{"compound": "Ir₇Ti", "space_group": "Fm3̄m", "method": "GFN1-xTB (tight binding)", "V/N [Å³ per atom]": 15.0}